regular O atom near the interface of amorphous Al2O3 on ZnO(11-20), 2.3 Å into the amorphous Al2O3 from interface 2, total charge +1, reaction: O-H → H on another O, sought towards the channel's middle | HISS + transition-state theory with a kT/h prefactor (remark: one path at one site in one model; an end point may not be fully relaxed; not checked against measurements) | log10 of the zero-point-energy-corrected forward reaction frequency in Hz (s⁻¹) at 125 °C 7.2 | log10 of the zero-point-energy-corrected forward reaction frequency in Hz (s⁻¹) at 400 °C 9.7 | base-10 logarithm of the reverse rate constant (s⁻¹) including zero-point energy at 125 °C 6.1 | base-10 logarithm of the reverse rate constant (s⁻¹) including zero-point energy at 400 °C 9.1
tungsten carbide (WC) (P-6m2), randomly placed C vacancies, C-site fraction 12%, overall site fraction 5.9/100, no phonons, direction-averaged | PBEsol + Kubo-Greenwood (remark: not checked against measurements; the extrapolation to zero broadening is over 20% unsure) | ρ0 113 μΩ cm | residual electrical resistivity normalized by defect concentration 19 μΩ cm per % of sites
(110) slab in vacuum with 5 cation layers cleaved from bulk α-PbO2-type GeO2 (space group Pbcn), orientation given in the axes of a 4.3 × 5.3 × 4.8 Å cell, both faces clean | r²SCAN+rVV10 (remark: the same calculation in HSE06 missed its lab check; the k-mesh can miss a band edge) | IP (bulk VBM, average of both sides) 8.34 eV
near-surface diffusion of atomic H into the Ir(100) slab, H areal density 1.7 nm⁻², initial state: most stable subsurface site ≤ 2.15 Å deep, final state: most stable site 2.15–4.3 Å deep, no tunneling | rev-vdW-DF2 + harmonic transition-state theory (remark: the real surface reconstructs, unlike this one) | log10 k (k in s⁻¹) at 200 °C 8.9 | log10 k (k in s⁻¹) at 300 °C 9.6 | log10 k (k in s⁻¹) at 400 °C 10.0
gaseous Si(CH2SiMe3)F3, name: trifluoro(trimethylsilylmethyl)silane | ωB97M-V//ωB97X-D3(BJ) (remark: not checked against measurements; the ion is at best metastable) | E(neutral) − E(anion) at the anion's equilibrium geometry 1.72 eV
4H-SiC, pair made of P incorporated on the C sublattice and an interstitial N atom (P_C–N_i), lowest-energy structure taken separately for each charge | HSE06 hybrid DFT (remark: not checked against measurements) | change in defect formation energy at -1.5% volumetric strain under hydrostatic deformation, charge state 0 470 meV | change in defect formation energy at +1.5% volumetric strain under hydrostatic deformation, charge state 0 -458 meV | ΔE_form (-2% biaxial strain, (001) plane, q = 0) 1312 meV | ΔE_form (+2% biaxial strain, (001) plane, q = 0) -1378 meV | ΔE_form (-1% strain, uniaxial stress ∥ [100], q = 0, most stable orientation) 132 meV | ΔE_form (+1% strain, uniaxial stress ∥ [100], q = 0, most stable orientation) -351 meV
gas-phase oxidative addition Rh(C2H4)2(acac) + H2O → RhH(C2H4)2(acac)(OH), acac: acetylacetonate | transition-state theory with Eckart tunneling on r²SCAN-D4//ωB97X-D3(BJ) (remark: the same calculation in ωB97M-V missed its lab check on rates; may be far slower at low pressure) | log₁₀ of the rate coefficient in cm³ molecule⁻¹ s⁻¹ at 100 °C in the high-pressure limit -32.7 | log₁₀ of the rate coefficient in cm³ molecule⁻¹ s⁻¹ at 200 °C in the high-pressure limit -28.7 | log₁₀ of the rate coefficient in cm³ molecule⁻¹ s⁻¹ at 300 °C in the high-pressure limit -26.0 | log₁₀ of the rate coefficient in cm³ molecule⁻¹ s⁻¹ at 400 °C in the high-pressure limit -24.0
gas-phase reaction AlH2(vinyl) → AlH3 + C2H2 | transition-state theory on r²SCAN-D4//PBE0-D3(BJ) (remark: not checked against measurements; the saddle lies below the separated products) | log10 of the first-order rate coefficient at the high-pressure limit, in s⁻¹, at 200 °C -6.1 | log10 of the first-order rate coefficient at the high-pressure limit, in s⁻¹, at 300 °C -2.7 | log10 of the first-order rate coefficient at the high-pressure limit, in s⁻¹, at 400 °C -0.3
aqueous [AuCl2(H2O)2]⁺, square planar, singlet | B3LYP-D4/C-PCM with no outer waters | Au–Cl bond length 2.269 angstrom | Au–O(water) bond distance 2.090 angstrom
the reaction CH3C(C)CHC(CH3)CH2O* → CH3C(C)CHC(CH3)CHO* + H* on Ru(10-11) | r²SCAN+rVV10//rev-vdW-DF2 (remark: the same calculation in rev-vdW-DF2 missed its lab check) | activation barrier relative to the adsorbed reactant 0.60 eV
amorphous form of InGaZnO4, Zn atom (bonded to 5 O; 2.40 Å from the defect) at an O vacancy holding two H (charge +2; as one H on metal and a hydroxyl; the missing O was bonded to 1 In and 2 Ga; nearest metals Ga at 1.9 Å, Ga at 2.1 Å, In at 2.3 Å, Zn at 2.9 Å and Zn at 3.1 Å) | r2SCAN meta-GGA (remark: such values missed their lab check; a learned potential made the glass; includes a lasting rearrangement of the glass) | ⁶⁷Zn NMR quadrupolar coupling parameter C_Q -17.1 MHz | electric field gradient asymmetry parameter 0.25
amorphous Al2O3 with 7.2 OH per nm², reaction O-H* + BuCN → O-(BuCN·H)* (BuCN = pentanenitrile), 1.11 nm² cell, gas at 10 Pa | transition-state theory on ωB97M-V//r²SCAN+rVV10 (remark: r2SCAN+rVV10 missed its lab check on sticking probabilities; a higher saddle may lie on the way; one patch of a glass that a learned potential made; the product can fall back, so it assumes a further step that takes 1 s; the slab has a lower form) | lg(r_net / s⁻¹) per site, competing pathways excluded, T = 150 °C -8.9 | lg(r_net / s⁻¹) per site, competing pathways excluded, T = 250 °C -9.8 | lg(r_net / s⁻¹) per site, competing pathways excluded, T = 350 °C -10.6 | lg(r_net / s⁻¹) per site, competing pathways excluded, T = 450 °C -11.1
β-Si3N4, Si-on-N antisite (SiN), N site, CN = 3 (Si), d_avg = 1.74 Å, M = 1 μB (q = 0), 0 μB (q = -1), metastable at q = 0 | r2SCAN meta-GGA (remark: one charge is never the lowest (negative U); from an extrapolated curve; such barriers missed their lab check, and real ones can be far lower) | classical barrier to hole trapping by the defect in charge state -1, from configuration-coordinate curves 0.34 eV
wurtzite AlN alloyed with Zn and Ti at 8.33% and 8.33% of the cation sites, respectively, fully relaxed Al40Zn4Ti4N48 supercell, one special quasi-random structure | HSE06 on r²SCAN+rVV10 geometries (remark: this method missed its lab check) | calculated energy band gap (counting any defect levels) 3.0 eV
the reaction MoO(NH3)Cl2* → MoOCl2* + NH3* on Mo/N-terminated β-Mo2N(001) | rev-vdW-DF2 | breaking Mo-N bond distance at the TS 2.50 angstrom | magnitude of the imaginary frequency at the transition state in the rigid-slab approximation 139 1/cm | net QTAIM charge on the adsorbate in the transition state -0.95 e | change in forward activation energy on including zero-point energy -0.04 eV
the gas-phase dissociative ionization e⁻ + nPrCHO → nPr + HCO⁺ + 2 e⁻, parent molecule: butanal | B2GP-PLYP-D3(BJ)//ωB97X-D3(BJ) (remark: this method's mean absolute error is over its lab check's limit) | Eth (thermochemical, 0 K) 11.61 eV
short-circuited Ru(0001)/Hf0.5Zr0.5O2(111)/Ru(0001) capacitor with a polar Pca2_1 film, 6 cation planes thick, ordered alloy, hcp Ru strained to fit the film, abrupt single-domain model, polarization counted from cubic fluorite, polarized from bottom to top, with one O vacancy just above cation plane 4 from the bottom (by its place in the cubic fluorite), on a site that is threefold in the bulk, one per 45 Å², neutral cell | r²SCAN+rVV10 (remark: not checked against measurements; an energy is sensitive to spin) | formation energy of a vacancy with respect to O2 at 0 K, without correction 6.64 eV
7.6×10²⁰ cm⁻³ N-doped SiC (polytype 3C, F-43m, C-site dopant fraction 1.56%), neutral dopants arranged periodically, fixed undoped r2SCAN cell, without spin-orbit interaction | HSE06 on r²SCAN geometries (remark: this method missed its lab check) | Fermi energy measured from the top of the valence band 2.612 eV | electron optical mass 0.332 mₑ | bare plasma energy 1.77 eV
gallium arsenide (GaAs) (F-43m), ordered alloy with Zn on 1 of 8 Ga sites, F-43m Ga7ZnAs8 cell, zero net charge, [111] tensile loading, transverse and shear stresses relaxed | r2SCAN meta-GGA | ε_trans along [1-10] at ε_axial = +15% -2.0 % | ε_trans along [1-10] at ε_axial = +16.5% -2.0 % | ε_trans along [1-10] at ε_axial = +17.5% -2.0 % | ε_trans along [1-10] at ε_axial = +18.8% -2.0 % | ε_trans along [1-10] at ε_axial = +20% -1.8 %
W (110), bare, reaction [C5H14NSi]* + Hf(OtBu)4 → OtBu* + [C5H14NSi]Hf(OtBu)3* (Hf(OtBu)4 = tetrakis(tert-butoxo)hafnium) at a full inhibitor layer of (dimethylamino)trimethylsilane (bound by SiMe3(NMe2) → SiC5H14N* + ½ H2; 2.0 per nm²), 1.48 nm² supercell, gas pressure 10 Pa | transition-state theory on rev-vdW-DF2//r²SCAN+rVV10 (remark: not checked against measurements; from a constrained structure, not a true saddle; the final products' energy is unknown; with estimated vibrations) | lg(r_net / s⁻¹) per site, competing pathways excluded, T = 150 °C -35.8 | lg(r_net / s⁻¹) per site, competing pathways excluded, T = 250 °C -30.4 | lg(r_net / s⁻¹) per site, competing pathways excluded, T = 350 °C -26.7
Pd on Pt's site beside a vacancy of Se in free-standing monolayer 1T-PtSe2 | rev-vdW-DF2 (remark: not checked against measurements) | Eb (energy cost of separating the pair) for neutral pair from neutral constituents 0.24 eV
gaseous HCO, name: formyl radical | ωB97M-V without VV10//ωB97X-D3(BJ) | permanent dipole moment 1.65 D
the aqueous cleavage of the Ga-P bond of Ga(OH)2(H2O)-PH2 (a cluster model of GaP) by acid hydrolysis with H3O⁺, 2 further explicit waters, etchant at 1 mol/L, hydrolysis | PBE0-D3(BJ)/SMD//B3LYP-D4 (remark: this method missed its lab check; in ωB97M-V/SMD it lies below a neighboring minimum, so is no barrier from that side; the vibrations don't confirm a saddle; includes the metal's uptake of water; the metal may hold too few waters) | Gibbs energy at 25 °C of the second transition state, where the gallium–phosphorus bond breaks, referenced to infinitely separated reactants -5.3 kJ/mol
the reaction Mo((CH3)3CN)(N(CH3)2)* → Mo((CH3)3CN)* + N(CH3)2* on Mo(321) | harmonic transition-state theory on optB88-vdW//rev-vdW-DF2 (remark: the same calculation in rev-vdW-DF2 missed its lab check on barriers) | base-10 logarithm of the per-site reverse rate constant in s⁻¹ at 300 °C and unit coverages 2.0
Hf0.5Zr0.5O2:Ge (Pca2₁, Ge on 6.25% of cation sites), coherent with the (111) plane of the polar phase at -2% biaxial strain, in its own most stable orientation, one SQS supercell (Hf15Zr15Ge2O64) | DFT-LDA (remark: not checked against measurements) | shortest lattice parameter of the pseudocubic cell 4.937 angstrom | intermediate pseudocubic lattice constant 4.968 angstrom | length of the longest pseudocubic cell edge 5.174 angstrom
surface Si vacancy on Si-terminated PdSi(100) (MnP structure), ideal, unreconstructed surface | DFT (PBEsol) (remark: not checked against measurements; another, rearranged cut of this plane is lower; this ideal face wouldn't be stable in equilibrium) | E_form^eff (T = 300 °C, vs. bulk crystal at exact stoichiometry) 0.23 eV
free-standing (110) slab of polar orthorhombic (Pca21) ZrO2 with 8 cation layers, top and bottom surfaces each losing 1 O per 37 Å² cell and gaining 2 F per O lost, polar direction c | one-shot HSE06 on r²SCAN+rVV10 orbitals and geometries (remark: this method missed its lab check; the k-mesh can miss a band edge) | IP (bulk VBM, average of both sides) 8.96 eV
5-layer stack of WS2 in AbA CaC BcB CbC BaB stacking, anion positions in capital letters, lowest atomic plane first | optB86b-vdW (remark: not checked against measurements) | out-of-plane distance between the interfacial atomic planes of layers 1 and 2 from the bottom 3.067 angstrom | out-of-plane distance between the interfacial atomic planes of layers 2 and 3 from the bottom 3.065 angstrom | out-of-plane distance between the interfacial atomic planes of layers 3 and 4 from the bottom 3.074 angstrom | out-of-plane distance between the interfacial atomic planes of layers 4 and 5 from the bottom 3.067 angstrom
gaseous Al(O)H, name: hydridooxoaluminium | ωB97M-V without VV10//ωB97X-D3(BJ) (remark: not checked against measurements) | average static electronic dipole polarizability 4.92 Å³
Si(100)-(2×1) slab fully F-capped at the dimers, one F per dimer atom, etch step (*Si)2GeF2 + F2(g) → (*Si)GeF3 + *SiF (F2 breaking the Ge-Si back bond; once the site has reacted with 1 F2; Ge in place of the reacting Si atom), periodic surface cell, 1.18 nm² in area | rev-vdW-DF2//r²SCAN+rVV10 (remark: not checked against measurements) | ΔE (separated reactants → product, best site) -6.46 eV
transition state of the gas-phase protolysis Ir(EtCp)(cod) + N2H4 → Ir(NH2NH)(cod) + EtCpH, singlet path; EtCpH: 1-ethylcyclopentadiene, cod: 1,5-cyclooctadiene | ωB97X-D3(BJ) | imaginary frequency ν‡ (absolute value) 689 1/cm | Hirshfeld partial charge summed over the first reactant's atoms 0.05 e
α-quartz SiO2, Mg incorporated on the Si sublattice (MgSi), charge -1, spin 1/2, about C1 symmetry, nucleus: Si with 4 O at 1.57 to 1.64 Å, 3.99 Å from the atom with the most spin | r²SCAN on HSE06 geometries (remark: HSE06, which gave the structure, may spread the hole too far) | net unpaired spin inside the atomic Voronoi polyhedron 0.000 electrons